Simulation summary

At the HSE06 level, neutral Va_Al (next to 6 Al, 6 Pt and 1 Rh) in Rh-Pt-Al compound RhPt3Al4 [R3, rhombohedral] (calculated in a cell of 32 atoms) shows a density of states within about 0.4 eV of the Fermi level of 0.359 states/eV per atom. At the r²SCAN level, neutral Y_i in Y-Cu-Ga compound Y2Cu2Ga [C2/m, monoclinic] (calculated in a cell of 35 atoms) shows a density of states within about 0.4 eV of the Fermi level of 0.697 states/eV per atom. According to r²SCAN, V substituting for Ti in Ti3Pt [Pm-3n] (1 in 24) has a density of states within about 0.4 eV of the Fermi level of 1.109 states/eV per atom. At the PBEsol level, Ti substituting for Zr (14-fold site) in Zr3AlN [Cmcm] (1 in 18) shows a density of states within about 0.4 eV of the Fermi level of 0.632 states/eV per atom. At the TM level, Sn_Tl (8-fold site) in shandite-type Pd3Tl2S2 (substitution level 1/8) shows a density of states within about 0.4 eV of the Fermi level of 0.514 states/eV per atom. According to MS-B86bl, P_N (next to 6 V) in Ti2V2CN3 [R-3m, rhombohedral] (substitution level 1/12) has a density of states within about 0.4 eV of the Fermi level of 0.374 states/eV per atom, a spin polarisation near the Fermi level of 7.81 %, a net spin moment of the cell of 3.177 μB and a largest spin moment on one atom of 1.588 μB. At the r²SCAN level, Hf_Zr (site 2 of 2) in Zr4GaC2P [P-6m2, hexagonal] (25% Hf doping) shows a density of states within about 0.4 eV of the Fermi level of 0.347 states/eV per atom. According to HSE06, the Hf-Pd-Al compound HfPd6Al [P4/mmm, tetragonal] has a density of states within about 0.4 eV of the Fermi level of 0.241 states/eV per atom.